The (100) surface of FeCoNi (C2/m) (11.9 Å film) was studied in DFT-r2SCAN (remark: doubtful: it includes the strain energy of another functional's geometry), where its surface energy equals 2.03 J/m2.